Compound & Space group & Case & measured & Theory & Remark & Result \\
\hline
monoclinic Sc$_2$GeSiO$_7$ & Cm, No. 8 & biaxial ε$_∥$ = +0.8%, (001) plane & - & r2SCAN+rVV10 & - & volume 12 Å³ per atom \\
monoclinic magnesium cadmium tin oxide Mg$_2$Cd$_3$Sn$_3$O$_8$ & C2, No. 5 & - & - & r²SCAN & - & lattice constant a 7.124 Å; lattice constant b 8.275 Å; lattice constant c 8.058 Å; density 6.082 g/cm³; mean distance to the nearest neighbour 2.062 Å; β of the conventional cell 90.21 ° \\
orthorhombic GeSnO$_3$ & Amm2, No. 38 & - & - & GGA-PBEsol & - & volume 13 Å³ per atom \\
tetragonal zirconium oxide ZrO$_2$ & P4$_2$/nmc, No. 137 & biaxial ε$_∥$ = -2%, (110) plane & ZrO2 (tetragonal, P42/nmc): smallest direct gap 5.87 eV (film, nanostructure, 5 nm layers in Al2O3 nanolaminate, Al2O3 absorption subtracted, optical transmission and reflection) & HSE06@PBE & - & calculated smallest direct gap 6.034 eV \\
trigonal ordered Ge$_{0.625}$Sn$_{0.375}$ & P3m1, No. 156 & -3.6% uniaxial deformation along [0001], cell otherwise fixed & - & GGA-PBE & - & mean distance to the nearest neighbour 2.543 Å; shortest distance from Sn to its first shell of neighbours 2.615 Å; longest distance from Sn to its first shell of neighbours 2.809 Å \\
tetragonal copper scandium selenide CuScSe$_2$ & I$\bar{4}$2d, No. 122 & - & - & GGA-PBEsol & - & calculated band gap 1.1 eV \\
TiTe2 & - & sheet & - & MACE-MPA-0 (machine-learned potential) & without LO-TO splitting & highest zone-center phonon 257 cm⁻¹ \\
orthorhombic ordered Mg$_{0.75}$Zn$_{0.25}$O & Cmmm, No. 65 & biaxial ε$_∥$ = +2.4%, (001) plane & - & AM05 & - & volume 10 Å³ per atom \\
InGa3Te4 & P3m1 & - & - & PET-OMat-S+D3(BJ) (machine-learned potential) & - & bulk modulus 28 GPa \\
ZrTiGeSi3 & C2 & +2% biaxial strain in the (001) plane & - & LDA & - & lattice constant a 5.039 Å; lattice constant b 8.607 Å; lattice constant c 5.012 Å; density 5.228 g/cm³; mean distance to the nearest neighbour 2.595 Å; shortest distance from Si to its first shell of neighbours 2.577 Å \\
hexagonal tantalum tungsten molybdenum nitride TaWMoN$_3$ & P$\bar{6}$m2, No. 187 & - & - & GGA-PBEsol & - & volume 10 Å³ per atom \\
beta-Si3N4 & P63/m & started as P63/m & Si3N4 (amorphous): band gap 5.0 eV (298 K) & HSE & - & calculated band gap 5.7 eV \\
monoclinic AlB$_3$N$_4$ & Pm, No. 6 & +2% uniaxial strain parallel to [100] & - & GW (G0W0@PBEsol) & - & calculated smallest direct gap 4.902 eV \\
cubic SiO$_2$ & Fd$\bar{3}$m, No. 227 & +2.4% uniaxial strain parallel to [001] & - & Vashishta (force field) & - & energy relative to the unstrained cell 1.440 meV/atom; uniaxial stress, positive in tension 1.119 GPa \\
monoclinic AlB$_5$N$_3$P$_3$ & C2, No. 5 & - & - & PET-OMat-S+D3(BJ) (machine-learned potential) & - & formation energy -0.3 eV per atom \\
hexagonal tantalum iron boride Ta$_7$Fe$_3$B$_8$ & P6/mmm, No. 191 & - & - & GGA-PBE & - & magnetic moment 0.1 μB per atom \\